DFT results

wurtzite MnO was studied in r²SCAN, where its energy of formation equals -1.90 eV/atom. As measured, MnO (cubic, Fm-3m) has a formation enthalpy of -385.1 kJ/mol (298 K). Within r2SCAN+rVV10, Ac5Sb4F3 [P-1] is found to have a net moment of 0.00 μB/atom. orthorhombic K4OS [Pnna] was studied in HSE, where its volume equals 29.8 Å³/atom. cubic Al5Tl3O12 [Ia-3d] was studied in r²SCAN, where its volume equals 11.0 Å³/atom. Within r²SCAN, tetragonal BeZn3O4 [I-42m] is found to have a volume of 10.3 Å³/atom. a (111)-oriented L12-ordered Au3Ag surface (slab: large) was studied in the study of adsorption in BEEF-vdW (on RPBE's structures), where its spread of the adsorption energy of COOH over BEEF-vdW's ensemble equals 0.19 eV, its spread of the adsorption energy of HCOO over BEEF-vdW's ensemble equals 0.23 eV and its spread of the adsorption energy of COOH less that of HCOO over BEEF-vdW's ensemble equals 0.18 eV. Mg8RhTi31N40 [P4/m] was studied in r²SCAN, where its energy of formation equals -1.74 eV/atom. CaPt4B [P6/mmm] was studied in r²SCAN, where its net moment equals 0.00 μB/atom. orthorhombic AuBaC6 [Pmm2] was studied in r2SCAN+rVV10, where its net moment equals 0.00 μB/atom. Within HSE06+D3, rhombohedral InYSe2 [R-3m] is found to have an energy of formation of -1.49 eV/atom. Within r²SCAN, OsRh2Ir2Pt [P4mm] is found to have a bulk modulus of 330 GPa. monoclinic Cu2Ni3 [C2/m] was studied in r²SCAN, where its shear modulus equals 83 GPa and its Young's modulus equals 218 GPa. Within r²SCAN, trigonal Zr2UC3 [P-3m1] is found to have a net moment of 0.00 μB/atom. Within r²SCAN, tetragonal Ir2YbGe2 [P4/nmm] is found to have a density of 13.14 g/cm³, an energy above competing phases of 30 meV/atom, a cohesive energy of 5.55 eV/atom and a states at Fermi level of 0.69 per eV per atom. Within r2SCAN+rVV10, tetragonal SnCdCa2Te4 [P4/mmm] is found to have an energy of formation of -1.11 eV/atom. Within the study of a defect (r2SCAN, against HSE06's band edges), a F_i center in orthorhombic WSc2O6 [Pbcn] is found to have a defect's formation energy in mid-gap, under the growth that favours it of 2.03 eV and a mid-gap cost of interstitial F from its element of -1.00 eV. rhombohedral SbTe2 [R-3m] was studied in r2SCAN+D4, where its shear modulus equals 13 GPa and its Young's modulus equals 34 GPa. KBa2AlO4 [P213] was studied in r²SCAN, where its density equals 4.75 g/cm³, its energy above competing phases equals 31 meV/atom and its cohesive energy equals 5.24 eV/atom. La5Ge4 [Pnma] was studied in r²SCAN, where its density equals 6.27 g/cm³, its energy above competing phases equals 13 meV/atom, its cohesive energy equals 4.86 eV/atom and its states at Fermi level equals 0.29 per eV per atom. Within DD-r2SCANH, Al5Si18C20PN4 [Pm] is found to have a calculated band gap of 3.07 eV. a (001)-oriented monoclinic Ta6Hf20KC24Se4 surface [P2/m] was studied in the study of adsorption in HSE06+D4 (starting from r2SCAN's structures), where its adsorption energy of O by HSE06+D4 equals 2.48 eV. a (111)-oriented monoclinic CoFeB8 surface [P2/m] was studied in r²SCAN, where its work function equals 5.03 eV. Within r2SCAN+rVV10, the (010) surface of In2SbAs [P212121] is found to have an ionization energy of 5.09 eV. Ta2SiO7 [C2/c] was studied in r²SCAN, where its net moment equals 0.00 μB/atom.